Simulation summary

Crystal	System	Theory	Remark	Result
thermal ALD of NiSi2 on Si-terminated NiSi2(111) from Ni(tmeda)Cl2, then Si3H8	doses: 10 Pa for 2 s then 100 Pa for 10 s, with 5 s purges, tmeda: tetramethylethylenediamine	a mean-field microkinetic model on rev-vdW-DF2 (worse than guessing on published processes)	this model missed its lab check; growth from the precursor alone may be false; the model has no sink for the precursor's carbon, so any that stays limits growth; some by-products' volatility is assumed; saturation is unsure, as dense layers rebuild the surface; self-limited growth; the amount may depend on the film's assumed reach	net growth per cycle of nickel at a deposition temperature of 200 °C 16 atoms/nm²; net growth per cycle of silicon at a deposition temperature of 200 °C 32 atoms/nm²; net growth per cycle of nickel at a deposition temperature of 300 °C 22 atoms/nm²; net growth per cycle of silicon at a deposition temperature of 300 °C 44 atoms/nm²; net growth per cycle of nickel at a deposition temperature of 400 °C 29 atoms/nm²; net growth per cycle of silicon at a deposition temperature of 400 °C 59 atoms/nm²
Ni₂Si thermal ALD recipe (first pulse: Ni(CH₂CHCH₂)₂, second pulse: SiH₂Cl₂, substrate: Ni-terminated δ-Ni₂Si(100), axis convention: b < a < c)	doses: 10 Pa for 2 s then 100 Pa for 10 s, with 5 s purges	a mean-field microkinetic model on r2SCAN+rVV10//rev-vdW-DF2 (worse than guessing on published processes)	this model missed its lab check; growth from the precursor alone may be false; the precursor already loosens a ligand as it lands; the model has no sink for the precursor's carbon, so any that stays limits growth; some by-products' volatility is assumed; self-limited growth, off the film's composition, with solid SiC favoured	net growth per cycle of nickel at a deposition temperature of 100 °C 5.3 atoms/nm²; net growth per cycle of silicon at a deposition temperature of 100 °C 9.9 atoms/nm²
thermal ALD of NiSi on Ni/Si-terminated NiSi(111) from Ni(dmap)2, then Si2Cl6, then H2	doses: 10 Pa for 2 s then 100 Pa for 10 s then 100 Pa for 10 s, with 5 s purges, dmap: 1-dimethylamino-2-propoxide	a mean-field microkinetic model on optB88-vdW//rev-vdW-DF2 (worse than guessing on published processes)	this model missed its lab check; the precursor already loosens a ligand as it lands; the model has no sink for the precursor's carbon, so any that stays limits growth; saturation is unsure, as dense layers rebuild the surface; no growth of NiSi, with solid SiO2 favoured; that may be false, as this functional puts deposition too far uphill; not yet steady	net growth per cycle of nickel at a deposition temperature of 300 °C 0.048 atoms/nm²; net growth per cycle of silicon at a deposition temperature of 300 °C 0.00 atoms/nm²